Computed values

[rev-vdW-DF2] MoTe2, 2D form, two monolayers in the same orientation, tellurium above tellurium: adhesion energy between the two layers = 0.207 J/m^2
[PBEsol] CsCl-type RbBr [Pm-3m]: harmonic average of the effective mass of holes over crystal directions = 1.078 mₑ
[r2SCAN] DyPtBi [F-43m, #216] (remark: doubtful): near-Fermi-level density of states (DOS, window half-width ≈ 0.4 eV) = 1.504 states/eV per atom, spin polarization around the Fermi energy = -86.20 %
[PBE+D3(BJ)] ScSbSe2Te, 2D form (remark: doubtful): VBM depth below vacuum = 4.6 eV
[PBEsol] Ba2ZrTiO6 [P4/mmm], 1 + 1 superlattice (remark: doubtful): electron effective mass m* = 0.67 mₑ
[PET-OMat-S (machine-learned potential)] CsSnIClBr [Pmmm, #47], superlattice, 3/3 stacking: volume = 42 Å3/atom
[PBE] GdScO3 [P-3m1, #164], superlattice, 4/4 stacking: net magnetization = 1.4 μ_B/atom
[PBEsol] ordered Sr0.5Ca0.5FeO2 [P4/mmm, #123], superlattice, 1/1 stacking: formation energy from the elements = -2.1 eV atom⁻¹